HSE06-D3(BJ)//r2SCAN+rVV10 predicts that the reaction In* + N2H4(g) → In(N2H4)* at a top In atom (originally bonded to 3 O and 3 F) on fluorinated bixbyite In2O3(111) with 3.4 F/nm² (1.78 nm² cell) (remark: not checked against measurements; a state may be metastable) has a ΔE_uptake of the ligand of -0.89 eV.
HSE06-D3(BJ)//r2SCAN+rVV10 predicts that the reaction Co* + THF(g) → Co(THF)* at the added Co atom (originally bonded to 4 Cl) on (10-14) surface of CoCl2 with one extra CoCl2 unit (1.49 nm² cell) (remark: not checked against measurements) has a ΔE_uptake of the ligand of -1.26 eV.
rev-vdW-DF2//r2SCAN+rVV10 gives the reaction Ga* + en(g) → Ga(en)* (en = ethylenediamine) at a top Ga atom (originally bonded to 5 F) on fivefold site of GaF3(01-12) (2.01 nm² cell) (remark: not checked against measurements) a ΔE_uptake of the ligand of -3.13 eV.
rev-vdW-DF2//r2SCAN+rVV10 gives the reaction Cu* + Cl* + HNMe2(g) → Cu(NMe2)* + HCl(g) at a top Cu atom (originally bonded to 4 Cl) on CuCl2 (001) (1.67 nm² cell) (remark: not checked against measurements; a lower magnetic state may exist; its electronic state is in doubt) a ΔE_uptake of the ligand of 0.68 eV.
RPBE//r2SCAN+rVV10 gives the reaction Sn(OCH3)* + F* + Si(CH3)3(OCH3)(g) → Sn(OCH3)2* + SiF(CH3)3(g) at a top Sn atom (originally bonded to 5 O and 1 F) on fluorinated rutile SnO2(110), with 9.3 F per nm² (1.29 nm² cell) (remark: not checked against measurements; a state may be metastable; its electronic state is in doubt; sensitive to the slab's thickness) a ΔE_uptake of the ligand of 1.59 eV.
rev-vdW-DF2//r2SCAN+rVV10 predicts that the reaction Cu* + Cl* + HNMe2(g) → Cu(NMe2)* + HCl(g) at a top Cu atom (originally bonded to 3 Cl) on CuCl (110) (1.60 nm² cell) (remark: not checked against measurements; the whole slab distorted, so it may not be the real surface) has a ΔE_uptake of the ligand of 0.75 eV.
HSE06-D3(BJ)//r2SCAN+rVV10 predicts that the reaction Mg(OiPr)* + F* + iPrOH(g) → Mg(OiPr)2* + HF(g) at a top Mg atom (originally bonded to 5 F) on MgF2 (110) (1.58 nm² cell) (remark: not checked against measurements; a state may be metastable) has a ΔE_uptake of the ligand of 1.14 eV.
HSE06-D3(BJ)//r2SCAN+rVV10 gives the reaction HfH2* + F* + SiH4(g) → HfH3* + SiH3F(g) at the added Hf atom (originally bonded to 6 F) on (100) surface of HfF4 with one extra HfF4 unit (1.52 nm² cell) (remark: not checked against measurements) a ΔE_uptake of the ligand of 0.79 eV.
RPBE//r2SCAN+rVV10 gives the reaction Ga(dmae)* + Cl* + Hdmae(g) → Ga(dmae)2* + HCl(g) (dmae = 2-dimethylaminoethoxide) at a top Ga atom (originally bonded to 3 N and 2 Cl) on GaN(0001), with three Cl for every four top Ga atoms (1.05 nm² cell) (remark: not checked against measurements; a state may be metastable; crowded by its periodic images; the polar slab has an unscreened field) a ΔE_uptake of the ligand of 1.11 eV.
rev-vdW-DF2//r2SCAN+rVV10 gives the reaction Cr(HCOO)* + HCOOH(g) → Cr(HCOO)2* + H* (on O) at a top Cr atom (originally bonded to 5 O) on bare Cr2O3(01-12) (1.32 nm² cell) (remark: not checked against measurements; a state may be metastable) a ΔE_uptake of the ligand of -1.58 eV.
ωB97M-V//r2SCAN+rVV10 gives the reaction Mn* + PEt3(g) → Mn(PEt3)* at a top Mn atom (originally bonded to 5 Cl) on MnCl2 (10-14) (1.58 nm² cell) (remark: not checked against measurements) a ΔE_uptake of the ligand of -1.48 eV.
r2SCAN+rVV10 gives the reaction Hf(acac)* + F* + Sn(acac)2(g) → Hf(acac)2* + SnF(acac)(g) at a top Hf atom (originally bonded to 6 F; already out on the surface, 6.3 Å from its lattice site) on fluorine-terminated m-HfO2(-111) with a F surface density of 18.3 nm⁻² (in a rebuilt form of the surface, 1.31 nm² cell) (remark: not checked against measurements; the surface has many rebuilt forms, and lower ones may exist; the surface is metastable, as it has a lower form) a ΔE_uptake of the ligand of -0.99 eV.
rev-vdW-DF2//r2SCAN+rVV10 predicts that the reaction Hf* + Cl* + Hacnac(g) → Hf(acnac)* + HCl(g) (acnac = 4-iminopent-2-en-2-olate) at a top Hf atom (originally bonded to 4 O and 3 Cl) on m-HfO2(-111) chlorinated to 9.2 Cl per nm² (1.31 nm² cell) (remark: not checked against measurements; includes the strain of a crowded layer; may include a rearrangement of the surface) has a ΔE_uptake of the ligand of -1.46 eV.
r2SCAN+rVV10 gives the reaction Zr* + F* + Si(CH3)3(OCH3)(g) → Zr(OCH3)* + SiF(CH3)3(g) at a top Zr atom (originally bonded to 6 F) on ZrF4 in the amorphous phase (1.39 nm² cell) (remark: not checked against measurements; one site of one small amorphous model) a ΔE_uptake of the ligand of -0.51 eV.
HSE06-D3(BJ)//r2SCAN+rVV10 predicts that the reaction La(acnac)2* + Cl* + Hacnac(g) → La(acnac)3* + HCl(g) (acnac = 4-iminopent-2-en-2-olate) at a top La atom (originally bonded to 8 Cl) on LaCl3 (10-10) (1.96 nm² cell) (remark: not checked against measurements; a state may be metastable) has a ΔE_uptake of the ligand of 0.79 eV.
r2SCAN+rVV10 predicts that the reaction Ti(tfac)2* + Htfac(g) → Ti(tfac)3* + H* (on O) (tfac = trifluoroacetylacetonate) at a top Ti atom (originally bonded to 5 O) on pristine rutile TiO2(110) (1.15 nm² cell) (remark: not checked against measurements; a state may be metastable; crowded by its periodic images; sensitive to the slab's thickness) has a ΔE_uptake of the ligand of -0.72 eV.